Calculated properties

Calculations on a Ga atom (with a share of the trapped electrons; neighbours O at 1.87, 1.89 and 2.07 Å; nearest metal Ga at 2.54 Å; 4.54 Å from the defect) at interstitial H (charge -1; as a hydroxyl; nearest metals Ga at 2.4 Å, Ga at 2.6 Å, Zn at 2.7 Å, Ga at 2.8 Å and Ga at 2.8 Å) in amorphous Ga-Zn oxide (Ga:Zn = 1:1) with r²SCAN ΔSCF (remark: not checked against measurements; a learned potential made the glass; metals trap two of the electrons; without the cell's charged background, about 0.2 eV higher per unit of positive charge) yield a Ga 2p core-level binding energy shift relative to the Ga average in the defect-free film of -0.30 eV.
Calculations on the Ga_P defect in GaP (charge -2, atom: Ga with 4 Ga at 2.33 Å, part of the defect) with r²SCAN ΔSCF (remark: such values missed their lab check, which had only other elements; one k-point can split like atoms by about 0.3 eV) yield a ΔBE(Ga 2p) vs. defect-free bulk of -2.63 eV, an initial-state component of the gallium 2p XPS chemical shift, referenced to the defect-free host of -2.17 eV and a final-state relaxation contribution to the Ga 2p BE shift from the perfect-lattice value of -0.46 eV.